DFT results

Calculations on C4H12F4O2Se2Sn2 [P-1] (+2.4% uniaxial strain along [100]) with ωB97X yield a computed minimum direct band gap of 9.632 eV.
With PET-OMAD-S (machine-learned potential), we obtain for Sn$_2$Ge$_2$SeTe$_3$ [I4/mmm] a Hill shear modulus of 23.91 GPa, a Hill-averaged Young's modulus of 61.95 GPa, a second-order elastic constant C$_{11}$ of 134.2 GPa, a second-order elastic constant C$_{12}$ of 6.80 GPa, a second-order elastic constant C$_{13}$ of 9.80 GPa and a second-order elastic constant C$_{33}$ of 133.3 GPa.
Calculations on K2 N2 Ti1 [P3̄m1, no. 164] (+1.2% biaxial strain in the (0001) plane) with r2SCAN+rVV10 yield a density of states within about 0.2 eV of the Fermi energy of 0.465 states/eV per atom, a strain energy per atom of 2.869 meV atom⁻¹ and a half-trace of the in-plane stress tensor (compression negative) of 2.173 GPa.
With DFT (r2SCAN), we obtain for TiCa$_2$O$_4$ [P4$_1$22] (+1.5% [001] uniaxial strain) a mean atomic volume of 13.7 Å3/atom.
Calculations on Cu2TeS [Cmc21] with DFT (r2SCAN) yield a density of states within about 0.2 eV of the Fermi energy of 0.207 states/eV per atom.
With PET-OMat-S (machine-learned potential), we obtain for Pd$_6$SbTe$_2$ [I4mm] a lowest optical phonon frequency at Γ (imaginary shown as negative) of 44.90 cm-1.
Calculations on Ti$_2$ScNaO$_6$ [R3] with DFT-PBEsol yield a lowest optical phonon frequency at Γ (imaginary shown as negative) of 165.3 cm-1, an average ε$_∞$ of 5.762, a n$_{avg}$ (long-wavelength limit, mean over directions) of 2.400 and a Δn (n$_e$ − n$_o$) of -0.135.
With DFT (r2SCAN), we obtain for Ni$_7$Ta [P$\bar{6}$m2] a second-order elastic constant C$_{44}$ of 68.97 GPa, a Hill-averaged Poisson ratio of 0.337, a longitudinal sound velocity v$_l$ (polycrystalline) of 5.628 km/s, a polycrystalline shear wave velocity of 2.792 km/s and a Debye temperature (elastic) of 416.5 K.